Simulation summary

bare (0001) surface of β-Si₃N₄, band of the scissor of CH2 bonded to C and N (mixed with the umbrella of CH3 bonded to N; the lower in wavenumber of 2 such; one mode per cell) at the reacting site after the step Hf(NEtMe)4 → Hf(NEtMe)3* + NEtMe*, 1.5 nm² cell; r²SCAN+rVV10 (remark: such values missed their lab check in r2SCAN+rVV10; the product may have lower forms); vibrational frequency in the harmonic approximation: 1444 cm^-1
H/Si(001)-(2×1) (fully covered apart from the reacting sites), band of the umbrella of GeH3 bonded to Ge (one mode per cell) at the reacting site before the step GeH3* → GeH* + H2(g) (at the two atoms of one dimer (Ge-GeH3 and Ge-H)), 2.4 nm² cell; r²SCAN+rVV10; vibrational frequency in the harmonic approximation: 766 cm^-1; harmonic freq. (deuterated, H → D): 550 cm^-1
OH-covered monoclinic HfO₂(-111) (2.3 terminal OH nm⁻², 2.3 bridging OH nm⁻²), band of the bend of OH bonded to two Hf (the 3rd highest in wavenumber of 5 such; one mode per cell) at the reacting site after the step O-H* + HfBr4 → O-HfBr3* + HBr, 1.3 nm² cell; rev-vdW-DF2 (remark: such values missed their lab check in r2SCAN+rVV10; the product may have lower forms); vibrational frequency in the harmonic approximation: 771 cm^-1
amorphous SiO2 with 2.1 OSiMe3 and 2.1 OH per nm², band of the Si-O stretch of OH bonded to Si (mixed with the bend of OH bonded to Si; motion of the slab's own bonds; one mode per cell), 1.5 nm² cell; DFT-PBEsol (remark: such values missed their lab check in r2SCAN+rVV10; one small patch, and a learned potential made the glass); vibrational frequency in the harmonic approximation: 901 cm^-1